C6N4 in P21/c, (010)-plane biaxial strain: +1.6%, cell clamped out of plane / PBEsol+D3(BJ) / mean electron effective mass: 1.61 m_e
BeMg2Te3 in Cmc21 / PET-OMAD-S+D3(BJ) (machine-learned potential) / lowest optical phonon at the zone centre (negative if imaginary): 40.89 cm⁻¹
AgAuZnSiS4 in I-4, (001)-plane biaxial strain: +2%, cell clamped out of plane / GGA-PBEsol / computed band gap: 0.63 eV
PbGe3C2 in P3m1 / LDA (VWN) / density of states within about 0.2 eV of the Fermi level: 0.147 states/eV per atom